- hafnium telluride HfTe5 (space group Cmcm), holes: HSE06 + SOC maximum power factor per unit relaxation time (PF/τ) for Seebeck magnitudes ≥ 100 μV/K at 300 K 8.7 ×10¹⁰ W/(m K² s), maximum power factor per unit relaxation time (PF/τ) for Seebeck magnitudes ≥ 100 μV/K at 600 K 31 ×10¹⁰ W/(m K² s)
- rhombohedral YOF (space group R-3m), W_i defect, at the chemical potential limit most favorable to the defect: r2SCAN with HSE06 band edges (remark: further charges may be stable) energy of formation for net charge +6 with the electron chemical potential at the VBM -9.35 eV, energy of formation for net charge +5 with the electron chemical potential at the VBM -7.72 eV, energy of formation for net charge +4 with the electron chemical potential at the VBM -6.17 eV, energy of formation for net charge +3 with the electron chemical potential at the VBM -3.83 eV, energy of formation for net charge +2 with the electron chemical potential at the VBM -1.22 eV, energy of formation for net charge +1 with the electron chemical potential at the VBM 3.19 eV
- cesium praseodymium neptunium sulfide Cs3Pr3NpS8 (space group R-3m): r2SCAN+rVV10 (remark: 4f levels left out) calculated fundamental gap including spin–orbit effects 1.30 eV
- Cr3Mn intermetallic (space group Immm): DFT-r2SCAN (remark: elastically unstable) stiffness matrix element C44 -22.8 GPa
- FeGeOS (space group Pca2_1): DFT-r2SCAN 1D u_rms(Fe) at 0 K 0.053 Å, 1D u_rms(Ge) at 0 K 0.047 Å, 1D u_rms(O) at 0 K 0.065 Å, 1D u_rms(S) at 0 K 0.055 Å
- Fe3(AsO4)2(O2)4 (space group P-1): r2SCAN+U ΔHf -0.93 eV atom⁻¹
- amorphous SiO2/largely crystalline HfO2 stack with an Mo–Ta oxide layer, 50% Mo and 50% Ta: DFT-r2SCAN (remark: a learned potential made the glass; the threshold shift missed its lab check) ΔVT -0.384 V, formation energy per cation from the crystalline oxide 0.056 eV
- rubidium cadmium chromium chloride Rb2CdCrCl6 (space group I4/mmm): r2SCAN+U+rVV10 magnetic ordering (Curie) temperature 48 K, magnetic transition temperature (MFA) 62 K, magnon bandwidth W 17 meV, spin wave stiffness D 62 meV Å², exchange stiffness constant 0.38 pJ/m
- Sr2NF (space group Fd-3m), F_N defect, at the chemical potential limit most favorable to the defect: r2SCAN with HSE06 band edges (remark: further charges may be stable) defect formation energy with EF halfway between the VBM and CBM -0.09 eV
- iron tin iridium oxide FeSnIrO6 (space group P-31c), 193Ir Mössbauer parameters: DFT-r2SCAN ΔEQ(Ir) 1.46 mm/s, principal component of the electric field gradient at the iridium site 9.49 ×10²¹ V/m², EFG asymmetry (Ir) 0.00
- NaCd4P3 (space group R-3m): HSE06 + SOC S_undoped(300 K) with DOS scattering -1104 μV/K
- Ba4B2ON4 (space group Cmce), Eu on Ba's site, site 8f at 0 0.19 0.31: r2SCAN with HSE06 band edges (remark: further charges may be stable) (0/-1) charge transition level below the CBM 0.17 eV